Simulation summary

Crystal, Case, Theory, Result
product complex of the vapor-phase ligand redistribution TiH₃F + SiH₄ → TiH₄ + SiH₃F, singlet, ωB97X-D3(BJ), "entropy with respect to the infinitely separated reactants (298 K, 1 bar) -141.1 J/(mol K); bond length d_Ti–Si of the additional bond between the two reacting species 2.45 Å; Mayer bond order of the additional Ti–Si bond between the two reactants 0.62; bond length d_Ti–H of the additional bond between the two reacting species 1.95 Å; Mayer bond order of the additional Ti–H bond between the two reactants 0.29; bond length d_H–Si of the additional bond between the two reacting species 1.73 Å"
reactant complex of the gas-phase ligand exchange WH2Cp2 + Al(C2H5)3 → WH(C2H5)Cp2 + AlH(C2H5)2, singlet, ωB97X-D3(BJ), "entropy with respect to the infinitely separated reactants (298 K, 1 bar) -197.1 J/(mol K); bond length d_W–Al of the additional bond between the two reacting species 3.03 Å; Mayer bond order of the additional W–Al bond between the two reactants 0.33; bond length d_H–Al of the additional bond between the two reacting species 2.23 Å; Mayer bond order of the additional H–Al bond between the two reactants 0.15; Hirshfeld group charge Q of the atoms originating from the first reactant 0.38 e"